With r2SCAN meta-GGA, we obtain for Ag substituting for Al at the Σ3 (112)[1-10] symmetric tilt grain boundary in CsCl-type NiAl (4.98 solute atoms per nm²) (remark: the solute changed the boundary's structure) a shortest Ag-Ni contact of 2.46 Å, a shortest Ag-Al contact of 2.53 Å, a Bader charge of the Ag solute of -0.69 e and an extra boundary-normal displacement of the grains compared with the clean boundary (positive = expansion) of 0.09 Å.